Calculations on Si on Hf's site next to interstitial H in HfSiO4 (space group I41/amd) (charge +2, spin 1/2, about C1 symmetry, nucleus: Si with 5 O at 1.68 to 1.92 Å and 1 Si at 2.51 Å, part of the defect, 3.18 Å from the atom with the most spin) with hybrid DFT (HSE06) (remark: the isotropic part lacks core polarization) yield a principal ²⁹Si hyperfine value (smallest in size) of 0.07 MHz, a principal ²⁹Si hyperfine value (middle in size) of 1.13 MHz and a principal ²⁹Si hyperfine value (largest in size) of 1.28 MHz.
Calculations on the reaction CH2NC* → CHNC* + H* on Al/Ru-terminated RuAl(110) with harmonic transition-state theory on r2SCAN+rVV10//rev-vdW-DF2 (remark: the same calculation in rev-vdW-DF2 missed its lab check on barriers; the barrier may be far too high, as the path may not begin at the reactant's lowest pose; the slab's lower magnetic state isn't used) yield a log10 of the forward rate constant in s⁻¹ (200 °C) of 8.7, a log10 of the forward rate constant in s⁻¹ (300 °C) of 9.3, a log10 of the forward rate constant in s⁻¹ (400 °C) of 9.7 and a log10 of the backward rate constant in s⁻¹ (300 °C, per site at unit coverages) of 6.5.
With rev-vdW-DF2, we obtain for the reaction Hf(NH2)I3* → Hf(NH)I3* + H* on Hf/N-terminated HfN(100) a N-H distance in the transition state (breaking bond) of 1.49 Å, a magnitude of the transition state's imaginary frequency (rigid slab) of 1369 cm-1, a net Bader charge on the adsorbate in the transition state of -1.12 e and a zero-point correction to the forward barrier of -0.19 eV.
With DFT (r2SCAN), we obtain for a Ga atom (neighbours O at 1.86, 1.91 and 1.92 Å; nearest metal Ga at 2.92 Å; 2.04 Å from the defect) with the most spin in its sphere at an O vacancy holding one H (charge 0; as H on metal; the missing O was bonded to 2 Ga and 1 Zn; nearest metals Ga at 1.8 Å, Ga at 2.0 Å, Zn at 2.4 Å, Ga at 3.6 Å and Ga at 3.6 Å) in a-Ga-Zn-O (cation ratio Ga:Zn = 2:1) (remark: not checked against measurements; a learned potential made the glass; it may ionize in a larger cell; this method's Ga and In couplings were 30 to 70% too small in two measured radicals; the isotropic part lacks core polarization; this form is never the stable one in HSE06) an isotropic ⁶⁹Ga hyperfine coupling of 3964 MHz, a principal ⁶⁹Ga hyperfine value (smallest in size) of 3895 MHz, a principal ⁶⁹Ga hyperfine value (middle in size) of 3897 MHz and a principal ⁶⁹Ga hyperfine value (largest in size) of 4099 MHz.
With DFT (r2SCAN), we obtain for diffusion of interstitial Cl in V (space group Im-3m, No. 229) (at the highest saddle for diffusion in three dimensions, Cl next to 8 V) (remark: run without spin, though r2SCAN would give the crystal moments) a shortest Cl-V distance of 2.17 Å, a distance of Cl from the nearest ideal V site of 1.67 Å and a length of Cl's hop of 1.49 Å.
With PBEsol (partly with r2SCAN force constants) + T-matrix and Boltzmann transport, we obtain for interstitial Al in rutile GeO2 (space group P42/mnm) (charge +3, no free-carrier scattering, averaged over directions) (remark: the same calculation in r2SCAN missed its lab check on dopants that give free carriers; the defect's scattering is probably a little low) a lattice thermal conductivity at 300 K (1e17 defects/cm³) of 44.9 W/(m K), a lattice thermal conductivity at 300 K (1e18 defects/cm³) of 44.5 W/(m K), a lattice thermal conductivity at 300 K (1e19 defects/cm³) of 41.3 W/(m K), a lattice thermal conductivity at 300 K (1e20 defects/cm³) of 27.6 W/(m K) and a lattice thermal conductivity at 300 K (1e21 defects/cm³) of 11.3 W/(m K).
Calculations on IrF<sub>4</sub>* → IrF<sub>3</sub>* + F* on Ir(100) with harmonic transition-state theory on RPBE//rev-vdW-DF2 yield a log10 of the forward rate constant in s⁻¹ (200 °C) of 11.3, a log10 of the forward rate constant in s⁻¹ (300 °C) of 11.7, a log10 of the forward rate constant in s⁻¹ (400 °C) of 11.9 and a log10 of the backward rate constant in s⁻¹ (300 °C, per site at unit coverages) of 3.9.
With hybrid DFT (HSE06), we obtain for a substitutional C impurity at the B site neighboring a substitutional Si impurity at the B site in zinc-blende BN (charge +1, spin 1/2, about Cs symmetry, nucleus: B with 4 N at 1.55 to 1.60 Å, 2.57 Å from the atom with the most spin, mean of 2 alike) (remark: this charge is never the stable one; in a test radical the isotropic part was over 25% off the all-electron value) a principal ¹¹B hyperfine value (smallest in size) of 3.21 MHz, a principal ¹¹B hyperfine value (middle in size) of 3.93 MHz, a principal ¹¹B hyperfine value (largest in size) of 7.22 MHz and a core-polarization part of the isotropic ¹¹B hyperfine coupling of -0.80 MHz.
Calculations on an O atom (bonded to 2 Ga and 2 Zn; 3.83 Å from the defect) at interstitial H (charge -1; as a hydroxyl; nearest metals Zn at 2.2 Å, Ga at 2.5 Å, Zn at 2.5 Å, Zn at 2.7 Å and Ga at 3.0 Å) in amorphous Ga-Zn oxide (Ga:Zn = 1:1) with DFT (r2SCAN) (remark: not checked against measurements; a learned potential made the glass; metals trap two of the electrons; without the cell's charged background, about 0.2 eV higher per unit of positive charge; with the core hole its sign may differ) yield an initial-state O 1s binding-energy shift (relative to its element's mean in the defect-free film) of -0.15 eV and an initial-state O 1s binding-energy shift (relative to the same atom without the defect) of -0.11 eV.
Calculations on the band of the bend of OH bonded to Al and Hf (mixed with the Al-C stretch of CH2 bonded to Al and C; the lower in wavenumber of 2 such; one mode per cell) at the reacting site after the step O-H* + AlEt3 → O-AlEt2* + C2H6 on hydroxylated m-HfO<sub>2</sub>(-111) with 2.3 terminal and 2.3 bridging OH groups per nm² (1.3 nm² cell) with DFT-PBEsol (remark: not checked against measurements; the product may have lower forms; rough, from few k-points) yield an infrared intensity (per cell, summed over both in-plane directions) of 31 km/mol.
Calculations on an N vacancy near the SiO<sub>2</sub>/polar-GaN interfaces (0.7 Å into the GaN from interface 2, the N face, (000-1), of GaN against SiO2, at a site bonded to 3 Ga + 1 Si) with HISS (remark: one site in one model; one charge is only metastable; the defect moves or rebonds away from this site; the same calculation in HSE06 missed its lab check) yield a transition level above valence band of GaN (+1/0) of 4.85 eV and a transition level above valence band of GaN (+1/-1) of 4.07 eV.
Calculations on gaseous Y(vinyl)3 (name: trivinylyttrium) with binary-encounter-Bethe (BEB) theory on G0W0 levels//ωB97X-D3(BJ) (remark: not checked against measurements) yield a total electron-impact ionization cross section at 70 eV of 21.3 Å², a total electron-impact ionization cross section at 100 eV of 20.3 Å², a total electron-impact ionization cross section at 200 eV of 15.8 Å², a total electron-impact ionization cross section at 500 eV of 9.10 Å² and a total electron-impact ionization cross section at 1000 eV of 5.48 Å².
With r2SCAN+rVV10, we obtain for the band of the skeletal bend at C bonded to two C and O (mixed with the skeletal bend at Ir bonded to four O and Si; the 4th highest in wavenumber of 4 such; 2 modes per cell) at the reacting site after the step Si-H* + Ir(acac)3 → Si-Ir(acac)2* + Hacac on (2×1)-reconstructed Si(100) surface with each dimer atom capped by a single H (1.2 nm² cell) (remark: the product may have lower forms) a share of the named motion in the band of 47 %.
Calculations on the band of the antisymmetric Si-O stretch of OH bonded to Si (mixed with the bend of OH bonded to Si; Si-O stretch of OH bonded to Si; one mode per cell) on amorphous SiO2 with 4.1 OH per nm² (1.5 nm² cell) with DFT-PBEsol (remark: not checked against measurements; one small patch, and a learned potential made the glass) yield an infrared intensity (per cell, field normal to the surface) of 0.0 km/mol.
With harmonic transition-state theory on rev-vdW-DF2, we obtain for the reaction Si<sub>3</sub>H<sub>8</sub>* → SiH<sub>3</sub>SiH<sub>2</sub>SiH<sub>2</sub>* + H* on Ni-terminated δ-Ni<sub>2</sub>Si(100) (axes b < a < c) precovered with 2.9 PF<sub>3</sub> per nm² (1.05 nm² cell) (remark: this method missed its lab check on clean surfaces' barriers; the layer rearranges into a higher form than its reference, and a lower one may exist; an adsorbate has partly split) a log10 of the backward rate constant in s⁻¹ (300 °C, per site at unit coverages) of 10.6.
Calculations on the gas-phase dissociative ionization e⁻ + Co(MeCp)(C4H6) → Co(C4H6) + MeCp⁺ + 2 e⁻ (ligand: butadiene) with PBE0-D3(BJ)//ωB97X-D3(BJ) (remark: not checked against measurements; the double hybrid and the other functionals disagree; a ground state's spin is unsure) yield a thermochemical threshold energy at 0 K of 11.53 eV.